Calculated properties

D024 TiPt3 [P63/mmc] | r2SCAN | enthalpy of formation: -0.92 eV/atom
Cs2PbF2Cl2(100) surface [I4/mmm], 9.7 Å slab | r2SCAN+SOC (remark: doubtful: it includes the strain energy of another functional's geometry) | specific surface energy: 0.19 J/m^2
LiSnS2(10-10) surface [R-3m], 4.3 Å slab | r2SCAN (remark: doubtful: a label or description may not fit the structure that was computed) | specific surface energy: 0.26 J/m^2
Ir3Ni [Pmmm], neutral Ni monovacancy, periodic cell with 32 atoms | HSEsol | density of electronic states g(E) within roughly 0.4 eV on either side of the Fermi level: 0.800 states/eV per atom
Sc2Pt2Ga3Al(010) surface [Cm], 8.4 Å slab | optB88-vdW | density of electronic states g(E) within roughly 0.2 eV on either side of the Fermi level: 0.503 states/eV per atom
RuNi2Cu [P-6m2], neutral antisite Ru on the Cu sublattice, periodic cell with 36 atoms | r2SCAN+rVV10 | density of electronic states g(E) within roughly 0.4 eV on either side of the Fermi level: 1.119 states/eV per atom | near-E_F spin polarization: -13.13 % | largest on-site spin moment: 1.352 μB
T′-phase lanthanum cuprate, Ca incorporated on the Cu sublattice, sublattice concentration 1/5 | PBEsol+DMFT | long-time d-shell moment in the paramagnet (maximum over sites): 0.136 μB | largest instantaneous d-shell magnetic moment: 0.757 μB
Lu2GeSiO7 [Cm], neutral Lu monovacancy, 33-atom host supercell, chemical potentials taken from the elemental phases | BLYP+D3 (remark: doubtful: it includes the strain energy of another functional's geometry) | formation energy E_f: 14.94 eV
MnCr2TaO8, (010)-oriented film, thickness ≈ 10 Å, indices referred to the ordered cell, Se substituted for the outermost O | HSE06 | WF: 5.86 eV
Nb3SiN [Cmcm] | r2SCAN+rVV10+SOC | density of electronic states g(E) within roughly 0.2 eV on either side of the Fermi level: 0.392 states/eV per atom
hexagonal tantalum diboride, Se incorporated on the B sublattice, sublattice concentration 1/16 | HSE06 | energy of substitution: 8.32 eV
Ag2IrCu21 [P2/m] | HSE06 | enthalpy of formation: 0.05 eV/atom
CoIn2 [Fddd], (010) surface, 4.7 Å film | r2SCAN (remark: doubtful) | WF: 4.22 eV
Ge2SbSe3 [P2_1/m] | rVV10 | density of electronic states g(E) within roughly 0.4 eV on either side of the Fermi level: 0.240 states/eV per atom
MgSiPAs(010) surface [Cc], 12.4 Å slab | HSE06 | electron affinity χ: 4.09 eV
LiLa2FeO6 [R-3], Au incorporated on the Li sublattice, sublattice concentration 1/4 | BLYP (remark: not the ground state) | net spin magnetisation per cell: 14 μB | largest on-site spin moment: 2.998 μB
Sc2In2Al2GaN7 [Cm] | PET-MAD-S 1.6+D3(BJ) (machine-learned potential) (remark: doubtful: the cell and its end members may not have kept one structure) | enthalpy of mixing ΔH_mix from the Cm end members Sc2In2Ga3N7 and Sc2In2Al3N7: 2.012 meV atom⁻¹
RuPt5 [P4/mmm], (110) surface, 5.8 Å film | PBEsol (remark: doubtful) | density of electronic states g(E) within roughly 0.2 eV on either side of the Fermi level: 1.453 states/eV per atom
Ge3Si [P2_1/m], Sb incorporated on the Ge sublattice (site 4 of 6), sublattice concentration 1/24 | r2SCAN+SOC | energy of substitution: 0.96 eV
Ir5RhAl6 [Cmmm], (010) surface, 12.7 Å film | HISS | density of electronic states g(E) within roughly 0.2 eV on either side of the Fermi level: 0.205 states/eV per atom
alpha-PbO2-type tin dioxide, Lu incorporated on the Sn sublattice, doped with 25% lutetium | optB86b-vdW | net spin magnetisation per cell: 1 μB | largest on-site spin moment: 0.189 μB
Ti3Ni4 [R-3], La incorporated on the Ti sublattice, sublattice concentration 1/12 | r2SCAN | density of electronic states g(E) within roughly 0.4 eV on either side of the Fermi level: 0.720 states/eV per atom
TiAg2Al9 [P4/mmm], neutral Al monovacancy (site 1 of 4), periodic cell with 48 atoms | r2SCAN | density of electronic states g(E) within roughly 0.4 eV on either side of the Fermi level: 0.376 states/eV per atom
SrLa2Bi9 [P4/mmm], neutral La interstitial, 24-atom cell, from the pure elements | vdW-DF2 (remark: doubtful: it includes the strain energy of another functional's geometry) | formation energy E_f: 3.09 eV